rhombohedral BaOsF$_6$(11$\bar{2}$0) surface (space group R$\bar{3}$m), 7.5 Å film
functional: r2SCAN
surface energy: 0.26 J/m²

rhombohedral Sc$_4$PtNi$_2$Au (space group R$\bar{3}$m)
functional: r²SCAN+rVV10
computed band-gap energy: 0.00 eV

tetragonal LaTa$_2$Ir$_2$ (space group I4/mmm), substitutional Ni on the Ir site ($\mathrm{Ni_{Ir}}$), 5.56% Ni
functional: HSEsol
DOS near E$_F$ (about ±0.4 eV): 0.496 states/eV per atom

Sc2HfGa (space group P4/mmm)
functional: PET-MAD-S 1.6 (machine-learned potential)
remark: without LO-TO splitting
ω$_{max}$(Γ): 206 1/cm

RuAgO4 (space group C2/c)
functional: r2SCAN
DOS near E$_F$ (about ±0.4 eV): 0.508 states/eV per atom

monoclinic VSeSH (space group Pm)
functional: vdW-DF2
reciprocal of the direction-averaged inverse hole effective mass: 1.738 m_e
median optical excitation energy: 2.971 eV
mixing enthalpy with respect to R3m VSe$_2$H and R3m VS$_2$H: -2.01 meV per atom

trigonal Rh$_2$Ga$_2$Ge(10$\bar{1}$0) surface (space group P$\bar{3}$m1), 14.3 Å film
functional: r2SCAN
electron work function: 4.56 eV

orthorhombic HfRhAl (space group Pnma)
functional: PET-OMAD-S (machine-learned potential)
VRH shear modulus G: 45.58 GPa
Young's modulus (Voigt–Reuss–Hill average): 124.2 GPa
VRH Poisson's ratio: 0.362
polycrystalline longitudinal sound velocity: 4.526 km/s
aggregate shear-wave velocity V$_S$: 2.103 km/s
Debye temperature from elastic wave velocities: 276.6 K

monoclinic Rb$_2$IrO$_2$F$_4$ (space group C2/m)
functional: SevenNet-0 (machine-learned potential)
heat of formation: -1.85 eV per atom

trigonal KCdSbCl$_6$(11$\bar{2}$0) surface (space group P312), 6.8 Å film
functional: r2SCAN
valence band maximum below the vacuum level: 7.54 eV

monoclinic TaNb$_4$Se$_2$S$_2$ (space group C2/m), substitutional Br on the S site ($\mathrm{Br_{S}}$), 1 in 6
functional: PBEsol
DOS near E$_F$ (about ±0.4 eV): 0.529 states/eV per atom

cubic MgHfPtPd (space group F$\bar{4}$3m), neutral antisite Hf on the Pt sublattice ($\mathrm{Hf_{Pt}}$), 32-atom cell, from the pure elements
functional: revTPSS
remark: doubtful: it includes the strain energy of another functional's geometry
E$_{form}$: 3.51 eV

tetragonal SrAg$_2$GeSi (space group I4mm)
functional: vdW-DF2
DOS near E$_F$ (about ±0.2 eV): 0.305 states/eV per atom

monoclinic MgYO$_4$ (space group Cm)
functional: r2SCAN
lattice parameter a: 6.582 angstrom
b-axis length: 3.586 angstrom
c: 6.018 angstrom
ρ: 4.161 g/cm^3
average nearest-neighbor distance: 1.891 angstrom
Mg–neighbour distance averaged over the 7 closest atoms: 2.233 angstrom

monoclinic Ca$_3$Pt$_2$Rh$_2$Ge$_4$ (space group C2/m), substitutional Sn on the Ge site ($\mathrm{Sn_{Ge}}$) (3-fold site), 1 in 12
functional: HSE06
substitution energy E$_{sub}$: 0.43 eV

monoclinic Be$_4$SiC$_3$N$_8$ (space group C2)
functional: SG4
electron effective mass: 0.40 m_e

monoclinic HfGe$_3$O$_8$ (space group P2/m), neutral vacant O site ($\mathrm{Va_{O}}$) (site 4 of 4), 48-atom cell
functional: HSE06
computed widest band gap in the vicinity of the Fermi level: 2.668 eV
computed gap between the highest occupied and lowest unoccupied levels: 2.668 eV

Hf15TiIr8 (space group R-3m)
functional: LDA
DOS near E$_F$ (about ±0.4 eV): 0.922 states/eV per atom

monoclinic AuSn$_4$Sb (space group C2/c)
functional: PBEsol
V/N: 25.6 Å³/atom

tetragonal ordered W$_{0.5}$Mo$_{0.5}$Ge$_{0.5}$Si$_{1.5}$ (space group P4/mmm), neutral vacant Ge site ($\mathrm{Va_{Ge}}$), 48-atom cell, from the pure elements
functional: r²SCAN+D3(BJ)
E$_{form}$: 2.35 eV

triclinic La$_6$GeAs$_3$S$_2$ (space group P$\bar{1}$)
functional: OFR2
DOS near E$_F$ (about ±0.4 eV): 0.282 states/eV per atom

BaCuBi (space group P63/mmc), Sn substituting for Bi, 1 in 8
functional: r²SCAN+rVV10
substitution energy E$_{sub}$: 0.57 eV

Ag4TiSe4 (space group I-42m)
functional: optB88-vdW
computed widest band gap in the vicinity of the Fermi level: 0.870 eV
computed gap between the highest occupied and lowest unoccupied levels: 0.870 eV

orthorhombic cadmium(II) telluride(001) surface (space group Pnma), 15.3 Å film
functional: sX-LDA
computed E$_g$ (direct): 1.558 eV
observed: bulk CdTe (F-43m): band gap 1.45 eV (bulk)